Calculated properties

| crystal | case | functional | remark | result |
|---|---|---|---|---|
| amorphous In-Ga-Zn oxide (In:Ga:Zn = 2:1:2) | O atom (bonded to 1 In, 1 Ga and 1 Zn; 1.73 Å from the defect) at an O vacancy holding two H (charge +2; as one H on metal and a hydroxyl; the missing O was bonded to 3 In and 1 Ga; nearest metals Ga at 1.8 Å, In at 2.3 Å, In at 2.5 Å, In at 2.5 Å and Ga at 3.6 Å) | r²SCAN | such values missed their lab check; a learned potential made the glass | ¹⁷O quadrupolar coupling constant C_Q 3.09 MHz; η_Q 0.46 |
| amorphous In-Ga-Zn oxide (In:Ga:Zn = 1:1:2) | O atom (bonded to 1 In, 1 Ga and 2 Zn; 3.13 Å from the defect) at interstitial H (charge -1; as a hydroxyl; nearest metals Zn at 2.4 Å, Zn at 2.4 Å, Zn at 2.5 Å, Ga at 2.8 Å and In at 3.0 Å) | HSE06 on r2SCAN geometries | such values missed their lab check; a learned potential made the glass; it may ionize in a larger cell; metals trap two of the electrons, and in HSE06 such forms are almost never as stable as charge +1 | ¹⁷O quadrupolar coupling constant C_Q 3.57 MHz |
| a-InGaO (In:Ga = 1:2) | O atom (bonded to 3 Ga at 1.86 to 1.89 Å), defect-free quenched configuration #1 | r²SCAN | such values missed their lab check; a learned potential made the glass | ¹⁷O quadrupolar coupling constant C_Q 3.61 MHz; η_Q 0.26 |
| amorphous In-Ga-Zn oxide (In:Ga:Zn = 2:1:1) | O atom (bonded to 3 In and 1 Ga; 2.81 Å from the defect) at an O vacancy holding one H (charge -1; as H on metal; the missing O was bonded to 2 In and 2 Zn; nearest metals Zn at 1.5 Å, In at 2.1 Å, In at 2.2 Å, Zn at 2.4 Å and In at 3.4 Å) | LAK on r2SCAN geometries | such values missed their lab check; a learned potential made the glass; it may ionize in a larger cell; metals trap two of the electrons, and in HSE06 such forms are almost never as stable as charge +1 | ¹⁷O quadrupolar coupling constant C_Q -3.51 MHz |
| amorphous indium gallium zinc oxide with an atomic ratio of In:Ga:Zn = 2:1:3 | O atom (bonded to 1 In, 1 Ga and 2 Zn; 3.43 Å from the defect) at interstitial H (charge -1; as a hydroxyl; nearest metals In at 2.5 Å, Zn at 2.7 Å, In at 2.8 Å, In at 2.8 Å and In at 3.1 Å) | HSE06 on r2SCAN geometries | such values missed their lab check; a learned potential made the glass; it may ionize in a larger cell; metals trap two of the electrons, and in HSE06 such forms are almost never as stable as charge +1; includes a lasting rearrangement of the glass | ¹⁷O quadrupolar coupling constant C_Q -2.63 MHz |
| amorphous InGaZnO4 | O atom (bonded to 2 In and 1 Ga; 3.31 Å from the defect) at an O vacancy holding one H (charge -1; as H on metal; the missing O was bonded to 2 In and 1 Zn; nearest metals In at 1.9 Å, Zn at 2.2 Å, In at 2.2 Å, Ga at 3.3 Å and Ga at 3.6 Å) | LAK on r2SCAN geometries | such values missed their lab check; a learned potential made the glass; it may ionize in a larger cell; metals trap two of the electrons, and in HSE06 such forms are almost never as stable as charge +1; includes a lasting rearrangement of the glass | ¹⁷O quadrupolar coupling constant C_Q 3.16 MHz |
| amorphous In2O3 | O atom (bonded to 4 In at 2.10 to 2.24 Å), defect-free quenched configuration #2 | r²SCAN | such values missed their lab check; a learned potential made the glass | ¹⁷O quadrupolar coupling constant C_Q -2.62 MHz; η_Q 0.31 |
| a-GaZnO (Ga:Zn = 2:1) | O atom (bonded to 3 Ga; 2.22 Å from the defect) at an O vacancy holding two H (charge +2; as one H on metal and a hydroxyl; the missing O was bonded to 3 Ga; nearest metals Ga at 1.6 Å, Ga at 2.0 Å, Ga at 2.3 Å, Zn at 3.1 Å and Ga at 3.2 Å) | LAK on r2SCAN geometries | such values missed their lab check; a learned potential made the glass | ¹⁷O quadrupolar coupling constant C_Q 5.15 MHz |
| amorphous indium gallium zinc oxide with an atomic ratio of In:Ga:Zn = 3:1:1 | O atom (bonded to 2 In and 2 Zn; 2.54 Å from the defect) at an O vacancy (charge 0; the missing O was bonded to 2 In and 1 Zn; nearest metals In at 1.3 Å, In at 2.2 Å, Zn at 2.8 Å, Ga at 3.2 Å and In at 3.5 Å) | LAK on r2SCAN geometries | such values missed their lab check; a learned potential made the glass; includes a lasting rearrangement of the glass; the sign means little, as η is near 1 | ¹⁷O quadrupolar coupling constant C_Q -3.37 MHz |
| amorphous In-Ga-Zn oxide (In:Ga:Zn = 3:1:2) | O atom (bonded to 3 In and 1 Ga at 1.90 to 2.38 Å), defect-free, quenched sample 2 | HSE06 on r2SCAN geometries | such values missed their lab check; a learned potential made the glass; the sign means little, as η is near 1 | ¹⁷O quadrupolar coupling constant C_Q -3.40 MHz |
| amorphous In-Ga oxide (In:Ga = 2:1) | O atom (bonded to 1 In and 3 Ga; 3.98 Å from the defect) at an O vacancy (charge 0; the missing O was bonded to 2 In and 1 Ga; nearest metals In at 1.5 Å, In at 1.8 Å, Ga at 1.9 Å, Ga at 3.5 Å and In at 3.6 Å) | HSE06 on r2SCAN geometries | such values missed their lab check; a learned potential made the glass | ¹⁷O quadrupolar coupling constant C_Q 2.48 MHz |
| amorphous indium gallium zinc oxide with an atomic ratio of In:Ga:Zn = 4:2:3 | O atom (bonded to 3 In and 1 Zn; 3.54 Å from the defect) at interstitial H (charge +1; as a hydroxyl; nearest metals Zn at 2.2 Å, Zn at 2.6 Å, In at 2.6 Å, In at 2.7 Å and In at 2.8 Å) | HSE06 on r2SCAN geometries | such values missed their lab check; a learned potential made the glass | ¹⁷O quadrupolar coupling constant C_Q 2.20 MHz |
| amorphous In-Ga oxide (In:Ga = 3:1) | O atom (bonded to 3 In and 1 Ga; 2.78 Å from the defect) at an O vacancy holding one H (charge +1; as H on metal; the missing O was bonded to 3 In and 1 Ga; nearest metals Ga at 1.7 Å, In at 2.2 Å, In at 2.5 Å, Ga at 3.3 Å and In at 3.4 Å) | LAK on r2SCAN geometries | such values missed their lab check; a learned potential made the glass | ¹⁷O quadrupolar coupling constant C_Q 3.41 MHz |
| a-GaZnO (Ga:Zn = 1:5) | O atom (bonded to 3 Zn; to 4 Zn without the defect; 2.55 Å from the defect) at an O vacancy (charge +2; the missing O was bonded to 4 Zn; nearest metals Zn at 1.9 Å, Zn at 2.4 Å, Zn at 2.7 Å, Zn at 2.8 Å and Ga at 3.1 Å) | HSE06 on r2SCAN geometries | such values missed their lab check; a learned potential made the glass; includes a lasting rearrangement of the glass | ¹⁷O quadrupolar coupling constant C_Q 3.86 MHz |
| a-InGaO (In:Ga = 1:1) | O atom (bonded to 1 In and 2 Ga; 2.51 Å from the defect) (the lower in coupling of 2 such) at interstitial H (charge -1; as H on metal; nearest metals Ga at 1.6 Å, In at 1.9 Å, Ga at 2.7 Å, In at 2.9 Å and Ga at 3.0 Å) | LAK on r2SCAN geometries | such values missed their lab check; a learned potential made the glass; usually not the lowest form at this charge | ¹⁷O quadrupolar coupling constant C_Q 4.48 MHz |
| amorphous indium gallium zinc oxide with an atomic ratio of In:Ga:Zn = 1:2:1 | O atom (bonded to 2 Ga and 1 Zn at 1.82 to 1.99 Å), defect-free quenched configuration #2 | r2SCAN with semicore states | such values missed their lab check; a learned potential made the glass | ¹⁷O quadrupolar coupling constant C_Q 5.39 MHz |
| amorphous indium gallium zinc oxide with an atomic ratio of In:Ga:Zn = 4:1:1 | O atom (bonded to 4 In at 2.13 to 2.29 Å) (the higher in coupling of 2 such), defect-free quenched configuration #4 | HSE06 on r2SCAN geometries | such values missed their lab check; a learned potential made the glass | ¹⁷O quadrupolar coupling constant C_Q 1.28 MHz |
| amorphous In-Zn oxide (In:Zn = 1:3) | O atom (of a hydroxyl; neighbours Zn at 1.98 Å (which has 4 O), In at 2.28 Å (5 O); H at 0.987 Å; 0.99 Å from the defect) at interstitial H (charge +1; as a hydroxyl; nearest metals Zn at 2.3 Å, In at 2.7 Å, Zn at 2.7 Å, Zn at 2.8 Å and In at 2.8 Å) | LAK on r2SCAN geometries | such values missed their lab check; a learned potential made the glass | ¹⁷O quadrupolar coupling constant C_Q -5.10 MHz; η_Q 0.29 |
| amorphous In-Zn oxide (In:Zn = 5:1) | O atom (bonded to 3 In at 2.06 to 2.15 Å), defect-free, quenched sample 1 | LAK on r2SCAN geometries | such values missed their lab check; a learned potential made the glass | ¹⁷O quadrupolar coupling constant C_Q 3.43 MHz |
| amorphous indium gallium zinc oxide with an atomic ratio of In:Ga:Zn = 10:1:1 | O atom (bonded to 2 In and 1 Ga; 3.86 Å from the defect) at interstitial H (charge -1; as H on metal; nearest metals In at 1.9 Å, In at 2.2 Å, In at 2.5 Å, In at 3.4 Å and In at 3.6 Å) | r²SCAN | such values missed their lab check; a learned potential made the glass; usually not the lowest form at this charge; includes a lasting rearrangement of the glass | ¹⁷O quadrupolar coupling constant C_Q 5.61 MHz; η_Q 0.63 |
| amorphous indium gallium zinc oxide with an atomic ratio of In:Ga:Zn = 5:1:3 | O atom (bonded to 3 In and 1 Zn at 2.08 to 2.23 Å), defect-free quenched configuration #1 | r²SCAN | such values missed their lab check; a learned potential made the glass | ¹⁷O quadrupolar coupling constant C_Q -3.69 MHz; η_Q 0.37 |
| amorphous Ga2O3 | O atom (bonded to 3 Ga; 3.40 Å from the defect) at an O vacancy holding one H (charge +1; as H on metal; the missing O was bonded to 3 Ga; nearest metals Ga at 1.7 Å, Ga at 1.9 Å, Ga at 2.1 Å, Ga at 3.3 Å and Ga at 3.4 Å) | LAK on r2SCAN geometries | such values missed their lab check; a learned potential made the glass | ¹⁷O quadrupolar coupling constant C_Q 5.03 MHz |
| amorphous indium gallium zinc oxide with an atomic ratio of In:Ga:Zn = 1:3:6 | O atom (bonded to 4 Zn; 3.39 Å from the defect) at interstitial H (charge -1; as H on metal; nearest metals Zn at 1.7 Å, Zn at 1.7 Å, Zn at 2.9 Å, Ga at 3.0 Å and Zn at 3.3 Å) | r²SCAN | such values missed their lab check; a learned potential made the glass; usually not the lowest form at this charge; includes a lasting rearrangement of the glass | ¹⁷O quadrupolar coupling constant C_Q 1.85 MHz; η_Q 0.72 |
| amorphous indium gallium zinc oxide with an atomic ratio of In:Ga:Zn = 1:3:2 | O atom (bonded to 2 Ga and 1 Zn; 2.67 Å from the defect) at interstitial H (charge -1; as a hydroxyl; nearest metals Zn at 2.4 Å, Zn at 2.5 Å, Zn at 2.8 Å, In at 2.9 Å and Ga at 2.9 Å) | LAK on r2SCAN geometries | such values missed their lab check; a learned potential made the glass; metals trap two of the electrons, and in HSE06 such forms are almost never as stable as charge +1 | ¹⁷O quadrupolar coupling constant C_Q 4.86 MHz |